[r²SCAN] amorphous InGaZnO4 of low density (4.75 g/cm³), O atom (bonded to 1 Ga and 2 Zn; 2.88 Å from the defect) at an O vacancy holding two H (charge +2; as one H on metal and a hydroxyl; the missing O was bonded to 2 In and 1 Ga; nearest metals Ga at 1.7 Å, In at 2.0 Å, In at 2.4 Å, Ga at 3.3 Å and Zn at 3.8 Å) (remark: not checked against measurements; a learned potential made the glass; without the cell's charged background, about 0.2 eV higher per unit of positive charge; with the core hole its sign may differ): initial-state O 1s binding energy relative to the average for oxygen in the defect-free film = 0.27 eV, O 1s binding energy shift in the initial-state approximation, relative to the same atom without the defect = 0.44 eV
[ωB97X-D3(BJ)] the gas-phase abstraction Mo((CH3)3CN)2(N(CH3)2)2 + H → Mo(CH3C(CH2)(CH3)N)((CH3)3CN)(N(CH3)2)2 + H2: activation entropy ΔS‡ at 298 K and 1 bar for the doublet pathway from isolated reactants = -89.2 J/(mol K), ZPE contribution to ΔH‡ relative to the separated reactants on the doublet surface = -6.2 kJ mol⁻¹
[r2SCAN + harmonic transition-state theory] orthorhombic titanium silicide TiSi2 [Fddd, orthorhombic], migration of the hydrogen interstitial, no tunneling, with a the shortest axis and c the longest, in the fastest direction, along [010] (remark: not checked against measurements): log10 of the diffusion coefficient in m²/s at 100 °C = -11.7, log10 of the diffusion coefficient in m²/s at 400 °C = -9.4, log10 of the diffusion coefficient in m²/s at 800 °C = -8.2, Arrhenius activation energy E_a of diffusion at 400 °C = 0.39 eV, log10 D_0 (D_0 in m²/s, T = 400 °C) = -6.5
[harmonic transition-state theory on r2SCAN+rVV10//rev-vdW-DF2] the reaction cyclo[CH(CH2CH3)CH2CH2CH2CH2]* → cyclo[C(CH2CH3)CH2CH2CH2CH2]* + H* on Ir(211) (remark: the same calculation in rev-vdW-DF2 missed its lab check on barriers): log₁₀ of the forward rate constant k_f (s⁻¹) at 200 °C = 9.6, log₁₀ of the forward rate constant k_f (s⁻¹) at 300 °C = 10.1, log₁₀ of the forward rate constant k_f (s⁻¹) at 400 °C = 10.5, 300 °C reverse rate constant per site at unit coverages, log10(k/s⁻¹) = 3.0, base-10 logarithm of the reactive sticking coefficient at 300 °C = 0.0
[r2SCAN+rVV10] monolayer h-BN, reaction Hf(NMe2)4 → Hf(NMe2)3* + NMe2* (dissociative adsorption), 1.35 nm² cell: ε_HOMO of the starting slab relative to the vacuum level = -6.42 eV, vacuum-referenced LUMO level of the slab prior to the reaction = -0.82 eV
[DD-r2SCAN] c-In2O3, copper dopant on an indium site (Cu_In), on the In site with 6 O neighbours at a mean 2.19 Å, net spin 2 μB at charge 0 and 1 μB at charge -1, in a metastable form at charge 0: (0/-) charge transition level above the VBM = 1.84 eV, (0/-) charge transition level below the CBM = 1.68 eV
[optB88-vdW//rev-vdW-DF2] CH3CHO adsorbed on Ru/Si-terminated CsCl-type RuSi(110) (remark: the same calculation in rev-vdW-DF2 missed its lab check on binding energies): free energy of adsorption with harmonic vibrational contributions at 200 °C and 10 Pa = 0.51 eV, free energy of adsorption with harmonic vibrational contributions at 300 °C and 10 Pa = 0.79 eV, free energy of adsorption with harmonic vibrational contributions at 400 °C and 10 Pa = 1.06 eV
[r²SCAN] non-crystalline In–Ga–Zn oxide with [In]:[Ga]:[Zn] = 5:1:6, O atom (bonded to 1 In and 3 Zn; 3.11 Å from the defect) at an O vacancy (charge +2; the missing O was bonded to 4 In; nearest metals In at 1.7 Å, In at 2.1 Å, In at 2.3 Å, In at 2.5 Å and Zn at 3.2 Å) (remark: such values missed their lab check; a learned potential made the glass; includes a lasting rearrangement of the glass): NQCC C_Q for ¹⁷O = 3.69 MHz, quadrupolar asymmetry = 0.76
[r2SCAN-D4//ωB97X-D3(BJ)] gaseous Ru(allyl)(cod), name: (allyl)(1,5-cyclooctadiene)ruthenium (remark: not checked against measurements): ionisation energy (vertical) = 6.73 eV, adiabatic ionization energy (AIE) = 6.17 eV, vertical electron affinity = 0.92 eV, adiabatic electron affinity EA_ad = 1.23 eV, E(neutral) − E(anion) at the anion's equilibrium geometry = 1.82 eV
[r2SCAN+rVV10 on rescaled PBEsol geometries] cubic Mo [Im-3m, cubic], ledge along [1-10] on the (110)-oriented surface, unreconstructed, one layer high (remark: this method missed its lab check): step energy per unit length normalized to that of the step along [1-11] = 1.09, formation energy per unit step length extrapolated to the non-interacting step limit from terrace widths between 4.7 and 14.1 Å = 196.0 meV/Å
[HSE06 on r2SCAN+rVV10 geometries] centrosymmetric orthorhombic (Pbcn) Hf0.5Zr0.5O2 with Gd dopants on 3.12% and Ta dopants on 3.12% of the metal sites, stress-free, one quasi-random Hf15Zr15GdTaO64 cell (remark: not checked against measurements; 4f levels left out): calculated E_gap (counting any defect levels) = 5.88 eV
[r²SCAN] Zn-Sn co-doped wurtzite AlN with 4.17% Zn and 4.17% Sn on the cation sites, stress-free, one quasi-random Al44Zn2Sn2N48 cell (remark: not checked against measurements): unit-cell dimension a = 3.129 angstrom, cell length c = 5.021 angstrom
[HSE06 at r2SCAN's lattice] beta-Si3N4, vacancy–hydrogen defect pair (Vac_Si–H_i), charge -3, Cs symmetry, local vibrational mode: the 2nd highest of 2 found about its light atoms, a bend or wag of H across its bond to N: harmonic frequency = 1207 cm⁻¹
[PBEsol on HSE06 geometries] monoclinic hafnium zirconium oxide HfZrO4 [Pc, monoclinic], aluminum dopant on a zirconium site (Al_Zr), polar orthorhombic phase, Hf and Zr in alternate (001) planes, charge +1, spin 1, about C1 symmetry, nucleus: Hf with 7 O at 2.09 to 2.21 Å, 2.17 Å from the atom with the most spin (remark: a lower, rearranged state exists; the isotropic part lacks core polarization): ¹⁷⁷Hf Fermi contact hyperfine interaction = -7.76 MHz, ¹⁷⁷Hf dipolar HFC A_dip (A∥ = A_iso + 2A_dip) = -0.33 MHz
[rev-vdW-DF2] Ru(0001) with adsorbed CHCO: closest C(ads)–Ru(surf) contact = 2.16 angstrom, closest O(ads)–Ru(surf) contact = 2.20 angstrom, carbon–hydrogen bond length in the adsorbate = 1.10 angstrom, d_C–C of the adsorbed species = 1.42 angstrom, carbon–oxygen bond length in the adsorbate = 1.27 angstrom
[ωB97M-V//r2SCAN+rVV10] Si(100)(2×1)-F, one F atop each dimer atom, etch step (*Si)2(*SiF)SiF + HF(g) → (*Si)2SiF2 + *SiHF (HF breaking the Si-Si dimer bond), 1.18 nm² cell (remark: r2SCAN+rVV10 missed its lab check on barriers): E(TS) − E(adsorbed state) = 1.57 eV, E_TS − E_separated reactants = 1.26 eV, reverse barrier = 2.99 eV, largest cumulative energy rise between any state and a later one on the reaction pathway = 1.57 eV
[ωB97M-V//ωB97X-D3(BJ)] the gas-phase dissociation SiF2(NH2) → SiF(NH2) + F (remark: not checked against measurements): 0 K bond dissociation energy = 4.35 eV
[ωB97M-V//ωB97X-D3(BJ)] the gas-phase dissociation AsBr3⁺ → AsBr2 + Br⁺ (remark: not checked against measurements): dissociation energy at 0 K = 4.39 eV
[r2SCAN + a Boltzmann size-effect model] tetragonal strontium silver silicide SrAg2Si2 [I4/mmm, tetragonal], (111) top surface, current along [1-10], single crystal with fully diffuse surfaces (remark: not checked against measurements; its bulk resistivity comes from a calculation that missed its lab check): ρ_film (5 nm, 295 K) = 27.4 micro-ohm cm, ρ_film (10 nm, 295 K) = 19.8 micro-ohm cm, ρ_film (20 nm, 295 K) = 15.6 micro-ohm cm
[HSE06 on r2SCAN geometries] extra Cu atom in amorphous phosphosilicate with eight Si per P, charge 0, mean over cells' lowest sites (remark: not checked against measurements; the glass is a bond-switching model): solution energy relative to a free Cu atom = -0.26 eV
[HSE06 on r2SCAN geometries] non-crystalline In–Ga–Zn oxide with [In]:[Ga]:[Zn] = 2:1:2, In atom (neighbours O at 2.05, 2.19, 2.21, 2.31 and 2.49 Å; H at 1.84 Å; nearest metal In at 2.94 Å; 1.84 Å from the defect) at an O vacancy holding one H (charge -1; as H on metal; the missing O was bonded to 2 In and 2 Zn; nearest metals In at 2.2 Å, In at 2.2 Å, Zn at 2.5 Å, Zn at 2.9 Å and Zn at 3.0 Å) (remark: such values missed their lab check, which had only other elements; a learned potential made the glass; it may ionize in a larger cell; metals trap two of the electrons, and in HSE06 such forms are almost never as stable as charge +1; includes a lasting rearrangement of the glass): ¹¹⁵In quadrupole coupling C_Q (eQV_zz/h) = -376 MHz, quadrupolar asymmetry = 0.43
[ωB97M-V//ωB97X-D3(BJ)] gaseous Rh(CO)(N2)⁺, triplet, cation of: carbonyl(dinitrogen)rhodium (remark: the singlet is spin-contaminated, so the true gap may differ much): S–T gap E_singlet − E_triplet (without ZPVE) = 0.17 eV
[r2SCAN with semicore states] a-InZnO (In:Zn = 1:5), Zn atom (bonded to 4 O at 1.87 to 2.01 Å), defect-free, quenched sample 1 (remark: such values missed their lab check; a learned potential made the glass): ⁶⁷Zn quadrupolar coupling constant C_Q = -19.8 MHz
[r²SCAN] non-crystalline In–Ga–Zn oxide with [In]:[Ga]:[Zn] = 1:4:1, O atom (bonded to 3 Ga; 3.25 Å from the defect) at an O vacancy (charge +2; the missing O was bonded to 1 In and 2 Ga; nearest metals Ga at 2.4 Å, In at 2.5 Å, Ga at 2.9 Å, Ga at 2.9 Å and Ga at 3.3 Å) (remark: such values missed their lab check; a learned potential made the glass): NQCC C_Q for ¹⁷O = 4.58 MHz, quadrupolar asymmetry = 0.41